{"formula": "LiAcSbH", "sg": "P3m1", "case": "neutral missing H atom, 32-atom cell, chemical potentials of the pure elements", "xc": "GGA-PBEsol", "remark": "doubtful", "ΔEf [eV]": 1.0}
{"formula": "Cs2Ru4As3P", "sg": "Amm2", "xc": "SevenNet-0 (machine-learned potential)", "Hill-averaged shear modulus GH [GPa]": 17.04, "Hill Young's modulus EH [GPa]": 44.66, "highest Γ-point phonon frequency of the simulation cell [cm^-1]": 307.5, "energy relative to the composition-weighted average of CsRu₂As₂ and CsRu₂P₂ in their I4/mmm forms [meV per atom]": 8.719, "ν (Hill average)": 0.311, "polycrystalline longitudinal sound velocity [km s⁻¹]": 3.151}
{"formula": "FePd₅Cu₆", "sg": "Immm", "xc": "MACE-MPA-0 (machine-learned potential)", "atomic volume [A^3/atom]": 14}
{"formula": "CdSe (110) surface", "sg": "P4₂/mnm", "case": "7.9 Å thick film", "xc": "MACE-MPA-0 (machine-learned potential)", "surface energy [J/m2]": 0.2}
{"formula": "V₃Se₂S₂", "sg": "Cm", "xc": "r²SCAN", "heat of formation [eV/atom]": -1.1}
{"formula": "Cd₂Zn₃S₄Se", "sg": "Imm2", "xc": "MACE-MPA-0+D3(BJ) (machine-learned potential)", "lowest optical-branch frequency at the BZ center (negative for an imaginary mode) [cm^-1]": 35.16}
{"formula": "Hf₂Sn₂PtSe₁₀", "sg": "Cm", "case": "two-dimensional structure, 1-layer-thick film", "xc": "r²SCAN", "electron affinity (EA) [eV]": 4.9}
{"formula": "Ni3GeTe2", "sg": "P63/mmc", "case": "sheet, 1 layer", "xc": "HSE06+D3(BJ)", "electronic density of states near the Fermi level (within about 0.2 eV) [states/eV per atom]": 0.392}
{"formula": "Ag2F5", "sg": "C2/c", "xc": "r²SCAN", "remark": "doubtful: it relaxed to a cell whose proportions differ from the given one's by over 8%", "electronic density of states near the Fermi level (within about 0.4 eV) [states/eV per atom]": 0.349}
{"formula": "V4FeS4", "sg": "I4/m", "xc": "MACE-MPA-0 (machine-learned potential)", "atomic volume [A^3/atom]": 14}
{"formula": "SrYAuSe₃", "case": "(010)-cut slab, ~8 Å thick, indexed on the ordered crystal's axes, outermost Se replaced by S", "xc": "GGA-PBEsol", "mean nearest-neighbour (NN) spacing [Å]": 2.569, "thickness t measured between outermost atomic centres [Å]": 6.723, "nearest-neighbour distance from a substitution site to the rest of the slab [Å]": 2.527}
{"formula": "LaRhGe", "sg": "C2/m", "xc": "TM", "electronic density of states near the Fermi level (within about 0.2 eV) [states/eV per atom]": 0.483}